We ran MACE-MPA-0 (machine-learned potential) on Ag6PNbS8 [P-4m2, #115] and found that its energy of formation is -0.29 eV/atom.

We ran r²SCAN on NiAuCo3In intermetallic [P-6m2, #187] and found that its energy of formation is 0.21 eV/atom.

When rubidium potassium cobalt telluride (RbKCo4Te4) [C2/m, #12] (magnetic ordering: ferromagnetic) is calculated with r²SCAN (remark: doubtful: it includes the strain energy of another functional's geometry), the energy of formation is -0.30 eV/atom.

When Cs2NaIrO6 [Fm-3m] is calculated with LDA (remark: doubtful: it includes the strain energy of another functional's geometry), the energy of formation is -1.34 eV/atom.

We ran r²SCAN on zirconium tungsten niobium carbide (ZrWNbC3) [P3m1, #156] and found that its energy of formation is -0.56 eV/atom.

We ran r²SCAN on Fe2Ga3 intermetallic [P-3m1, #164] and found that its energy of formation is -0.10 eV/atom.

We ran r²SCAN on NaIF [I4/mmm, #139] and found that its energy of formation is -1.80 eV/atom.

When HfBaN2O8 [P-3m1, #164] is calculated with SCAN, the energy of formation is -1.44 eV/atom.

When BaAsBS4 [C2/m, #12] is calculated with PET-MAD-S 1.6+D3(BJ) (machine-learned potential), the energy of formation is -1.11 eV/atom.

When rock-salt NbC is calculated with PBEsol, the energy of formation is -0.64 eV/atom. In experiments on NbC (Fm-3m), the formation enthalpy is -33 kcal/mol (NaCl type, 298 K).

We ran OFR2 on beryllium mercury sulfide (BeHg3S4) [R3m, #160] (remark: doubtful: it includes the strain energy of another functional's geometry) and found that its energy of formation is -0.34 eV/atom.

We ran r²SCAN on ScBi3Se2Te4 [Imm2] and found that its energy of formation is -0.35 eV/atom.

We ran LDA on FeCo2Ni2 intermetallic [R3m, #160] (remark: doubtful: it includes the strain energy of another functional's geometry) and found that its energy of formation is 0.04 eV/atom.

When TaV2Cr4Mo [Pmmm] is calculated with N12, the energy of formation is 0.01 eV/atom.

We ran vdW-DF-cx on SrRuCuZn intermetallic [R3m, #160] (remark: doubtful: it includes the strain energy of another functional's geometry) and found that its energy of formation is 0.11 eV/atom.

We ran SevenNet-l3i5 (machine-learned potential) on Cu3CoPtNi [P4mm] and found that its energy of formation is 0.03 eV/atom.